Calculated properties

Formula; System; Method; Remark; Result
free-standing (011) slab of polar orthorhombic (Pca21) ZrO2 with 8 cation layers; polar axis ∥ c, 3 O removed and 3 NH put in instead at each surface of a 38 Å² cell; r2SCAN+rVV10; "not checked against measurements; sensitive to the arrangement of H; the k-mesh can miss a band edge"; "ionisation energy (polarization's negative face) 4.61 eV; electron affinity (polarization's negative face) 1.51 eV"
unsupported (100) nanosheet comprising 6 cationic layers of antipolar Pbca-HfO2; planes indexed using lattice constants 10.0, 5.2, 5.0 Å, after adsorption of 2 NH3 on each face of the 26 Å² cell; r2SCAN+rVV10; "the same calculation in HSE06 missed its lab check; sensitive to the arrangement of H; the k-mesh can miss a band edge"; ionisation energy (from the bulk band edge, mean of both faces) 4.63 eV
unsupported (100) nanosheet comprising 6 cationic layers of antipolar Pbca-Hf0.5Zr0.5O2; 10.0 x 5.2 x 5.1 Å reference cell for hkl, interleaved Hf and Zr planes, top and bottom surfaces each with 1 HCl adsorbed per 27 Å² cell; r2SCAN+rVV10; "not checked against measurements; sensitive to the arrangement of H; the k-mesh can miss a band edge"; "ionisation energy (mean of both faces) 7.69 eV; electron affinity (mean of both faces) 3.74 eV; calculated band gap (counting any surface states) 3.95 eV"